Zn_Hf near the a-HfO2/a-InGaZn4O7 interface, 2.5 Å from interface 1 in a-HfO2, coordinated by 7 O
functional: HISS
remark: one site in one model; shallow levels aren't counted
stable charge with the Fermi level at the VBM of amorphous InGaZn4O7: 2 e
stable charge with the Fermi level at the CBM of amorphous InGaZn4O7: -2 e

O_i near the a-Al2O3/a-InGaZn4O7 interface, depth of 6.4 Å in amorphous InGaZn4O7 from interface 2, 3 In neighbor(s) in charge state 0, 3 In neighbor(s) in charge state -2
functional: r2SCAN
remark: one site in one model; shallow levels aren't counted; includes a wider rearrangement of the stack; the defect moves or rebonds away from this site; its depth differs with its charge
stable charge with the Fermi level at the VBM of amorphous InGaZn4O7: 0.00 e
stable charge with the Fermi level at the CBM of amorphous InGaZn4O7: -2 e